Computed values

Within DFT-r2SCAN, Y2Ni3CuAl4 in P-4m2 is found to have an elastic constant (C11) of 154 GPa, an elastic constant (C12) of 75.2 GPa, an elastic constant (C13) of 103 GPa, an elastic constant (C33) of 131 GPa, an elastic constant (C44) of 29.3 GPa and an elastic constant (C66) of 31.5 GPa.